DFT results

Compound, Symmetry, Case, Theory, Density of electronic states g(E) within roughly 0.4 eV on either side of the Fermi level [states/eV per atom], Spin polarisation of the electronic states near the Fermi level [%], net spin magnetisation per cell [μB], Maximum spin magnetic moment on a single atom [μB]
Co5Fe7Ni2, "P4/mmm, no. 123", "point defect Pt(Fe) (site 4 of 4), 7.14% Pt", r2SCAN+rVV10, 0.571, -53.77, 60.77, 3.347